Computed values

* (111) SrTiO3/BaTiO3 perovskite SL, 3 and 1 cation planes in turn, stress-free: PBEsol (remark: not checked against measurements) formation energy relative to 0.75 perovskite SrTiO3 + 0.25 perovskite BaTiO3 22.9 meV per formula unit